Computed values

Calculations on substitutional Y on the Hf site in the TiN(001)/m-HfO2(010)/TiN(001) MIM stack, O-rich by 3.7 per nm² (2.8 Å from the electrode's outer plane at interface 1, at a site bonded to 6 O, 9.4×10¹³ per cm²) with LAK (remark: one site in one model; only its sign was checked against measurements) yield an electron Schottky barrier shift (positive if the effective work function rises) of 0.23 eV.

Calculations on the Pt vacancy at the unstable stacking fault for 1/6[11-2](111) slip in Pt (#225) with RPBE on r2SCAN geometries (remark: not checked against measurements) yield a segregation energy at the site closest to the fault plane (negative = bound) of 0.094 eV and a segregation energy at the lowest-energy site near the fault (negative = bound) of -0.037 eV.

Calculations on AlCpI2 adsorbed on Al/Cu-terminated η2-CuAl(001) (axes b < c < a) with optB88-vdW//rev-vdW-DF2 (remark: the same calculation in rev-vdW-DF2 missed its lab check; an adsorbate's ring lies on the surface, and has nearly left its metal) yield an adsorption energy ΔE_ads (exothermic negative) of -2.85 eV and a formation energy relative to Al(s), CH4(g), HI(g) and H2(g) of 0.83 eV.

Calculations on the elementary step Ru(C2H5)Cp(CO)2* → Ru(C2H4)Cp(CO)2* + H* on the Ru(10-15) surface precovered with 4.1 C2H5 species per nm² (1.69 nm² cell) with harmonic transition-state theory on r2SCAN+rVV10//rev-vdW-DF2 (remark: the same calculation in rev-vdW-DF2 missed its lab check on clean surfaces' barriers; may be too fast, as any rise to the separated fragments isn't counted) yield a log10 of the forward rate constant in s⁻¹ at 200 °C of 1.8, a log10 of the forward rate constant in s⁻¹ at 300 °C of 3.8 and a log10 of the forward rate constant in s⁻¹ at 400 °C of 5.2.

With r2SCAN, we obtain for GeTe (#160) (polar rhombohedral structure, in biaxial tension in (0001), equal strains in the plane, free along its normal) (remark: past the first instability in r2SCAN) an E_strain at 4% biaxial strain of 24.2 meV atom⁻¹, an E_strain at 6% biaxial strain of 52.3 meV atom⁻¹, an E_strain at 8% biaxial strain of 89.2 meV atom⁻¹, an E_strain at 10% biaxial strain of 133.7 meV atom⁻¹, an E_strain at 12% biaxial strain of 184.5 meV atom⁻¹ and an E_strain at 14% biaxial strain of 240.0 meV atom⁻¹.

With r2SCAN+rVV10, we obtain for the band of the skeletal bend at N bonded to two C and Mo (mixed with the skeletal bend at Mo bonded to three N and O; torsion of CH3 bonded to N; one mode per cell) at the reacting site before the step O-Mo(NMe2)3* → O-MoH(NMe2)2* + MeN=CH2 (earlier: Mo(NMe2)4 binds at O-H and loses NMe2 as HNMe2) on α-cristobalite SiO2(101) with 4.9 single silanols per nm² (1.6 nm² cell) (remark: such values missed their lab check in r2SCAN+rVV10; less sure, as it couples to atoms that were held) a harmonic vibrational wavenumber ν̃ of 304 cm⁻¹ and a harmonic frequency with H replaced by D of 264 cm⁻¹.

Calculations on substitutional N on an O site near the amorphous Al2O3/amorphous InGaZn4O7 interface (0.0 Å into the amorphous Al2O3 from interface 1, at a site bonded to 2 Al + 2 Zn) with TASK (remark: one site in one model; one charge is only metastable; the glass itself may hold the carrier; includes a wider rearrangement of the stack; the same calculation in HSE06 missed its lab check) yield a +3/+2 CTL referenced to the VBM of amorphous InGaZn4O7 of -0.18 eV.

With HSE06-D3//r2SCAN+rVV10, we obtain for XeF2 on Cl-terminated Si(111), all top-layer Si dangling bonds capped by Cl (coverage 0.87 per nm², reacted: split into Xe (unbound) and 2 × F (on Si), 2 Xe-F bonds opened) (remark: not checked against measurements; other products may be lower) an energy change on reactive adsorption of the gas-phase molecule (negative if exothermic) of -4.67 eV.

Calculations on an O atom (neighbours Ga at 1.87 Å (which has 4 O), Ga at 1.91 Å (4 O), Zn at 2.00 Å (4 O), Zn at 2.38 Å (5 O)) in a-Ga-Zn-O (cation ratio Ga:Zn = 1:2) (defect-free, quenched sample 2, 1 eV broadening, energy scale calibrated to ZnO's measured peak) with LAK with a full core hole on r2SCAN geometries (remark: such values missed their lab check; a learned potential made the glass) yield an O K-edge onset energy (σ = 0.25 Mb) of 532.70 eV, an E_centroid (O K-edge XAS, 528–548 eV) of 538.59 eV, a 1st peak energy in O K-XANES (of 2 peaks) of 534.8 eV and an energy position of oxygen K-edge XANES peak 2 of 2 of 536.8 eV.

Calculations on Pd on the Zr site (PdZr) in ZrSiO4 (#141) with r2SCAN with HSE06 band edges (remark: such peaks were too low in GaN) yield a PL peak position for radiative electron capture by the -1 charge state of 2.23 eV.

With r2SCAN+rVV10, we obtain for a top Sr atom (originally bonded to 7 F) carrying 1 CH3COO (the surface has 1 F fewer) on SrF2(111) slab (1.29 nm² cell) a Bader charge of the Sr atom of 1.72 e, a sum of the Bader charges of the ligands of -0.86 e, an outward movement of the Sr atom of -0.02 Å, a shortest Sr-surface bond distance, d_min of 2.46 Å and a Nb(Sr–surface), remaining of 6.

With r2SCAN molecular dynamics, we obtain for the O PKA in HfO2 (monoclinic baddeleyite structure, axes a < b < c, β = 99°, bonded to 3 Hf, 192-atom cell at 0 K, kicked along [1 -0.98 0.34], 17° from pointing at a bonded neighbour, on a line that passes 0.6 Å from the Hf atom 2.0 Å ahead, one trajectory after a recoil of 42.8 eV) (remark: the pseudopotentials are a few % off in the closest collision) a time of maximum E_pot of 5.7 fs, a recoil atom displacement at peak potential energy of 1.03 Å, a minimum Hf–Hf pair separation r_min attained in the simulation box of 2.75 Å, a minimum Hf–O distance reached in the cell of 1.18 Å and a minimum O–O pair separation r_min attained in the simulation box of 1.43 Å.

Calculations on a Ga atom (bonded to 4 O; 3.53 Å from the defect) at an O vacancy with one H 2.4 Å away (charge -1; as H on metal; the missing O was bonded to 1 Ga and 2 Zn; the metals nearest to the vacant site are Zn at 1.5 Å, Ga at 1.6 Å, Zn at 1.6 Å, Zn at 3.5 Å and Ga at 3.6 Å) in amorphous InGaZnO4 of low density (5.24 g/cm³) with r2SCAN (remark: not checked against measurements; a learned potential made the glass; metals trap two of the electrons, and in HSE06 such forms are almost never as stable as charge +1; without the cell's charged background, about 0.2 eV higher per unit of positive charge; with the core hole its sign may differ) yield an initial-state ΔBE(Ga 1s) vs. the Ga mean in the defect-free film of -0.01 eV and a Ga 1s BE shift (initial state only, same atom, defective minus pristine) of -0.05 eV.

Calculations on an O atom (bonded to 1 In and 3 Zn; 3.60 Å from the defect) at an O vacancy with one H 3.5 Å away (charge -1; as H on metal; the missing O was bonded to 1 In and 3 Zn; the metals nearest to the vacant site are Zn at 1.5 Å, Zn at 2.0 Å, Zn at 2.1 Å, In at 2.1 Å and In at 3.5 Å) in a-In-Zn-O (cation ratio In:Zn = 1:3) with r2SCAN (remark: not checked against measurements; a learned potential made the glass; it may ionize in a larger cell; metals trap two of the electrons, and in HSE06 such forms are almost never as stable as charge +1; without the cell's charged background, about 0.2 eV higher per unit of positive charge; with the core hole its sign may differ) yield an initial-state ΔBE(O 1s) vs. the O mean in the defect-free film of 0.14 eV and an O 1s BE shift (initial state only, same atom, defective minus pristine) of 0.04 eV.

With r2SCAN, we obtain for interstitial H in amorphous In-Si oxide (In:Si = 14:1) (152-atom sample no. 4, Fermi level at the conduction band minimum, against ½H2) (remark: a learned potential made the glass; not checked against measurements; the trap may ionise in a larger cell; includes a lasting rearrangement of the glass) a minimum formation energy across sites in the -1 charge state (O–H configuration with two electrons trapped nearby) of 0.61 eV.

Calculations on the Hf-Ti pair (HfAl–TiAl) in AlN (charge 0, spin 1, about C1 symmetry, nucleus: Al with 4 N at 1.85 to 1.90 Å, 3.15 Å from the atom with the most spin) with HSE06 (remark: the isotropic part lacks core polarization) yield an isotropic hyperfine parameter a for ²⁷Al of 19.8 MHz and an axial part b of the aluminum-27 hyperfine interaction (A∥ = A_iso + 2b) of 1.17 MHz.

Calculations on an antiparallel bilayer of CdI2-type ZnBr2 on SnSe2 midway between AbC AcB and AbC BaC stacking (sites lettered from the bottom, anions in capitals, strained to a common lattice) with optB86b-vdW (remark: not checked against measurements; sensitive to the choice of valence shells) yield an E_tot − E_tot(AbC AcB stacking) of 14.96 meV per unit cell and a spacing of the atomic planes bounding the van der Waals gap of 3.300 Å.

With RPBE on r2SCAN+rVV10 geometries, we obtain for (001)-oriented polar orthorhombic Hf0.5Zr0.5O2 (space group Pca2_1) between short-circuited (111)-oriented silver electrodes (8 cation planes thick, ordered alloy, fcc Ag strained to fit the film, abrupt single-domain model, polarization counted from cubic fluorite, polarized from bottom to top, with one O moved from the film's outermost layer into the electrode at the bottom interface, one per 79 Å², neutral cell) (remark: the same calculation in r2SCAN+rVV10 missed its lab check) an energy to transfer that O atom into the electrode of 3.81 eV.

Calculations on interstitial Ag in ScAl7N8 (Cm) (an ordered alloy) with DD-RSH-CAM (remark: a lower state may be missing; a charge may not be stable; this method missed its lab check) yield a lowest stable charge state of -2 e.

With r2SCAN, we obtain for the Al-B pair (AlSi–BC) in 4H-SiC (#186) (in its lowest form at each charge) (remark: not checked against measurements) a lowest principal elastic dipole moment at charge +4 and EF = Ev (positive sign: defect expands the lattice) of -10.0 eV, a middle principal elastic dipole moment at charge +4, Fermi level at VBM (sign convention: positive expands the crystal) of 7.2 eV and a P_max(q = +4, EF = E_VBM), largest eigenvalue of the elastic dipole tensor (positive = expansion) of 7.2 eV.

With ωB97X-D3(BJ), we obtain for gaseous BH2(NiPr2) (name: (diisopropylamino)borane) a zero-point vibrational energy of 5.974 eV.

Calculations on a Ga atom (bonded to 5 O; 3.09 Å from the defect) at an O vacancy with two H 4.0 and 5.8 Å away (charge +2; as one H on metal and a hydroxyl; the missing O was bonded to 3 Ga; the metals nearest to the vacant site are Ga at 2.1 Å, Ga at 2.2 Å, Ga at 2.6 Å, Ga at 2.8 Å and Ga at 3.0 Å) in a-In-Ga-O (cation ratio In:Ga = 1:5) with r2SCAN (remark: such values missed their lab check; a learned potential made the glass; includes a lasting rearrangement of the glass) yield a C_Q (e²qQ/h) of ⁷¹Ga of 10.3 MHz and an EFG tensor asymmetry of 0.69.

Calculations on the etch step (*Ge)GeHF2 + H2O(g) → *GeH + GeHF2(OH)(g) (H2O breaking the last Ge-Ge back bond) on Ge(111), with one H on each top Ge atom (1.25 nm² cell) with r2SCAN+rVV10 yield a Ge-O distance at the transition state (a bond that the reaction forms) of 1.89 Å, a Ge-H distance at the transition state (a bond that the reaction forms) of 1.95 Å, a scissile O–H bond length in the transition structure of 1.16 Å, a scissile Ge–Ge bond length in the transition-state geometry of 3.08 Å and a lower-bound value of the transition structure's imaginary frequency of 841 cm⁻¹.

Calculations on a free pair of neutral scandium and iron atoms (lowest electronic state found, head-on collision, by centre-of-mass energy) with scalar-relativistic CCSD(T) (remark: not checked against measurements; a point of its curve is missing; less sure, as one determinant describes the pair poorly) yield an internuclear separation at closest approach for E = 3 eV of 1.459 Å.

Calculations on Bi on the Hf site (BiHf) in HfSiO4 (#141) (charge +1, atom: Si with 4 O at 1.61 to 1.64 Å, 3.0 Å from the defect) with r2SCAN yield a ground-state Bader charge of Si of 3.18 e and a Δq_Bader(Si) relative to the pristine bulk of -0.01 e.

With HSE06, we obtain for interstitial O atom in the vicinity of the a-HfO2/a-In2O3 interface (0.3 Å into the amorphous HfO2 from interface 2, bonded to 1 Hf + 2 O at charge +2, bonded to 3 Hf at charge -2) (remark: one site in one model; a metastable level; includes a wider rearrangement of the stack; not converged with the cell's size; its depth differs with its charge; this method missed its lab check) a vertical charge transition level above the VBM of amorphous In2O3 (charge -1 → -2) of 3.12 eV, a structural relaxation energy after vertical charging, q = -1 to q = -2 of 1.67 eV and a configuration coordinate displacement ΔQ for the -1/-2 transition of 5.6 amu^½ Å.

With HISS, we obtain for N on Si's site near the interface of HfO2 on Si(001) (2.1 Å into the Si from interface 1, the upper (001) face of Si against HfO2) (remark: one site in one model; shallow levels aren't counted; includes a wider rearrangement of the stack; its depth differs with its charge) a most stable defect charge state with the Fermi energy at the top of the silicon valence band of 1 e and a stable charge state with the Fermi level at the conduction band minimum of Si of -1 e.

Calculations on an N vacancy with added H near the interface of SiO2 on the polar faces of Al0.25Ga0.75N (1.3 Å into the Al0.25Ga0.75N from interface 1, the metal face, (0001), of Al0.25Ga0.75N against SiO2) with HSE06 (remark: one site in one model; the passivant doesn't stay bonded at the defect; its depth differs with its charge; this method missed its lab check) yield an isotropic Ga-69 hyperfine coupling constant of the atom with the largest spin density, charge state +1 of 2966.7 MHz.

With r2SCAN+rVV10, we obtain for a 2-atom Mg cluster on Mo(110), with half a layer of O in threefold hollows (2×1) (lowest form found, including any reaction with the surface) (remark: it reacts with the surface, and a lower structure may well be missing) a minimum Mg–Mg distance within the cluster of 2.84 Å, a shortest bond length to surface O of 1.96 Å, a cluster-projected net spin moment, Hirshfeld scheme of 0.0 μ_B and an adhesion energy from a single-point free-cluster reference at the supported geometry (positive if bound) of 4.68 eV.

Calculations on Mg-substituted GaAlAs2 (P-4m2, 6.25% of Ga atoms replaced, dopant density 6.8×10²⁰ cm⁻³) (ordered alloy, periodic array of neutral dopants, at the undoped r2SCAN lattice, no spin-orbit coupling) with TASK on r2SCAN geometries (remark: not checked against measurements) yield an E_VBM − EF of the pure host at equal hole concentration with a homogeneous compensating background charge of 0.192 eV.

With PBEsol on r2SCAN geometries, we obtain for Si diffusing by the vacancy mechanism in VN (#187) (on V's site, paired with a vacancy of V) (remark: the same calculation in r2SCAN missed its lab check; a structure wasn't relaxed in its final electronic state) a Q at fixed vacancy concentration of 2.22 eV.

With rev-vdW-DF2 + harmonic transition-state theory, we obtain for O diffusion into the W(110) surface (the most weakly bound atom of an adsorbed layer of 5.3 O atoms/nm² (3 per cell), with the others left on the surface, from its most stable site on the surface to that up to 2.15 Å deep) (remark: not checked against measurements; the saddle leads to a state with another adatom moved) a log₁₀ k (T = 200 °C, k in s⁻¹) of -30.9, a log₁₀ k (T = 300 °C, k in s⁻¹) of -23.3 and a log₁₀ k (T = 400 °C, k in s⁻¹) of -17.9.